{"compound": "polar orthorhombic (Pca21) HfO2 with Y on 6.25% of the cation sites and compensating vacancies on 1.56% of the O sites", "system": "(001) film at +1% biaxial strain, one quasi-random Hf30Y2O63 cell, single domain, axis 1 the long one and 3 along the polarization as counted from fluorite", "method": "LDA", "remark": "not checked against measurements", "elastic constant C11 [GPa]": 369, "elastic constant C22 [GPa]": 390, "elastic constant C33 [GPa]": 373, "elastic constant C23 [GPa]": 128, "elastic constant C13 [GPa]": 119, "elastic constant C12 [GPa]": 141}
{"compound": "gas-phase reaction e + FeCl(CO)4 → Fe(CO)4 + Cl⁺ + 2e", "method": "PBE0-D3(BJ)//ωB97X-D3(BJ)", "remark": "not checked against measurements; a ground state's spin is unsure", "Eth (thermochemical, 0 K) [eV]": 16.04}
{"compound": "NiSi", "space_group": "Pnma", "system": "free-standing 0.77 nm thick (100) film, 12 atomic layers, both faces Si-terminated and cut 0.87 Å above the next Ni layer, with 5.4 H atoms/nm² adsorbed in an ordered layer on the top face, 300 K, current along [010]", "method": "RPBE on rescaled r2SCAN geometries", "remark": "not checked against measurements", "ballistic conductance per unit width [G₀/nm]": 6.55, "specific ballistic conductance Gb/A [×10¹⁵ S/m²]": 0.651, "ballistic conductance per unit area relative to bulk": 1.16, "bulk-normalized conductivity (CRTA, same τ as bulk)": 0.603, "ballistic conductance normalised by that of the bare film for the same transport direction": 1.04}
{"compound": "adsorbate-free Ru(0001)", "system": "F atom (bonded to C; F-C 1.34 Å; one of 3 alike) of intact adsorbed hexafluoroacetylacetone (enol), coverage 0.99 per nm²", "method": "r2SCAN ΔSCF on r2SCAN+rVV10 geometries", "remark": "not checked against measurements", "core-level F 1s binding-energy shift (relative to F bonded to C in gaseous Hhfac, 1.34 Å from its heavy neighbour, after adding the adsorbate-free surface's work function) [eV]": -1.95, "initial-state part of the F 1s shift (relative to F bonded to C in gaseous Hhfac, 1.34 Å from its heavy neighbour, after adding the adsorbate-free surface's work function) [eV]": 0.27, "final-state (screening) part of the F 1s shift (relative to F bonded to C in gaseous Hhfac, 1.34 Å from its heavy neighbour, after adding the adsorbate-free surface's work function) [eV]": -2.22}
{"compound": "Mn-doped polar orthorhombic HfO2 (Pca2₁) with Mn on 3.12% of cation sites and charge-compensating vacancies on 1.56% of O sites", "system": "stress-free, one quasi-random Hf31MnO63 cell, single domain, axis 1 the long one and 3 along the polarization as counted from fluorite", "method": "PBEsol", "remark": "not checked against measurements", "piezoelectric coefficient e33 [C/m2]": -1.22, "piezoelectric coefficient e31 [C/m2]": -1.45, "piezoelectric coefficient e32 [C/m2]": -1.38, "piezoelectric coefficient e15 [C/m2]": -0.21, "piezoelectric coefficient e24 [C/m2]": 0.64}
{"compound": "antipolar Pbca phase of Hf0.5Zr0.5O2 with 6.25% of the cations replaced by Y, another 6.25% by Sc and 3.12% of the O atoms removed for charge compensation", "system": "stress-free, one quasi-random Hf14Zr14Y2Sc2O62 cell", "method": "HSE06 on r2SCAN+rVV10 geometries", "remark": "not checked against measurements; the polar phase is strongly distorted", "top of the occupied states relative to that of the polar Pca2_1 phase, anion-aligned [eV]": -0.08, "conduction-band offset relative to the polar Pca21 phase (anion-aligned) [eV]": -0.23}
{"compound": "vapor-phase ligand metathesis of TiCl4 with Zn(C2H5)2 giving Ti(C2H5)Cl3 and Zn(C2H5)Cl", "method": "PBE0-D3(BJ)//ωB97X-D3(BJ)", "remark": "not checked against measurements", "ΔrH(298 K) [kJ mol⁻¹]": -20.7}
{"compound": "adsorbed cyclo-C(CH3)CHC(CH3)OSiO on the (111) surface of rhodium", "method": "r2SCAN+rVV10//rev-vdW-DF2", "remark": "the same calculation in rev-vdW-DF2 missed its lab check; the slab's lower magnetic state isn't used", "formation energy w.r.t. CH4(g) + H2O(g) + SiH4(g) + H2(g) [eV]": 2.62}
{"compound": "MoPt2-type Pt2W", "system": "r2SCAN structure, axes a < b < c", "method": "r2SCAN", "product of bulk resistivity and electron mean free path for current along a, with constant mean free path [×10⁻¹⁶ Ω m²]": 5.08, "product of bulk resistivity and electron mean free path for current along b, with constant mean free path [×10⁻¹⁶ Ω m²]": 11.2, "ρλ along the c axis at constant λ [×10⁻¹⁶ Ω m²]": 19.3, "resistivity × mean free path (constant MFP, based on direction-averaged conductivity) [×10⁻¹⁶ Ω m²]": 8.87}
{"compound": "amorphous InGaZnO_x (In/Ga/Zn molar ratio 10/1/1)", "system": "Ga atom (bonded to 6 O; 3.65 Å from the defect) at an O vacancy (charge 0; the missing O was bonded to 4 In; nearest metals In at 1.7 Å, In at 2.3 Å, In at 2.6 Å, In at 2.7 Å and Ga at 3.4 Å)", "method": "LAK on r2SCAN geometries", "remark": "such values missed their lab check; a learned potential made the glass; it may ionize in a larger cell", "C_Q (e²qQ/h) of ⁷¹Ga [MHz]": -10.7}
{"compound": "ferroelectric Pca2_1 Hf0.5Zr0.5O2(001) film sandwiched between W(110) electrodes under short-circuit conditions", "system": "8 cation planes thick, ordered alloy, bcc W strained to fit the film, abrupt single-domain model, polarization counted from cubic fluorite, with 1/2 O removed and 1/2 F added for each outermost cation at its top interface, polarized toward the top interface", "method": "LDA on r2SCAN+rVV10 geometries", "remark": "not checked against measurements", "normal component of the electric field within the film (negative if directed against the polarisation) [MV/cm]": 0.4}
{"compound": "gas-phase reaction InH → In + H", "method": "a collision-limit estimate on r2SCAN-D4//PBE0-D3(BJ)", "remark": "not checked against measurements; spin-orbit coupling is treated only roughly", "upper-limit estimate of log10(k∞ / s⁻¹) at T = 200 °C": -11.3, "upper-limit estimate of log10(k∞ / s⁻¹) at T = 300 °C": -6.7, "upper-limit estimate of log10(k∞ / s⁻¹) at T = 400 °C": -3.5}
{"compound": "reactant complex for gas-phase oxidative addition of Si2H6 to MoBr4 to give Mo(SiH3)2Br4", "system": "triplet", "method": "ωB97X-D3(BJ)", "relative entropy at 298 K and 1 bar (vs. separated reactants) [J/(mol K)]": -142.2, "molybdenum–hydrogen interatomic distance for the additional bond joining the reactants [angstrom]": 1.96, "MBO(Mo–H) for the additional bond between reactants 1 and 2": 0.25, "sum of Hirshfeld atomic charges Σq over the fragment from reactant 1 [e]": -0.01, "sum of atomic spin populations over the first reactant": 1.97}
{"compound": "clean Si0.5Ge0.5(100)-p(2×2) surface with buckled dimers", "system": "recoil ejection of Si from the surface, kick 25° from the outward normal at a random open azimuth to the Si atom, which has 3 Si-Ge bonds to the surface and lies 0.88 Å below the highest atom, 1.22 nm² cell at 0 K", "method": "r2SCAN", "remark": "not checked against measurements", "energy to remove a neutral Si atom to infinity without relaxation [eV]": 5.94}
{"compound": "substitutional F on the O site in amorphous In-Zn-O (In:Zn = 1:1)", "system": "at an O site originally bonded to Zn at 1.86 Å, Zn at 1.88 Å, In at 2.07 Å", "method": "HSE06", "remark": "a learned potential made the glass; not checked against measurements; one site in one model", "reaction energy for filling the oxygen vacancy with ½F2 (charge state 0 → +1, Fermi level at the CBM, negative if favorable) [eV]": -4.05, "reaction energy for filling the oxygen vacancy with ½F2 (charge state +2 → +1, Fermi level at the CBM, negative if favorable) [eV]": -4.88}
{"compound": "gas-phase reaction Si(nPr)(OMe)3 + HF → SiF(OMe)3 + C3H8", "method": "r2SCAN-D4//PBE0-D3(BJ)", "ΔH_rxn at 298 K [kJ mol⁻¹]": -156.7}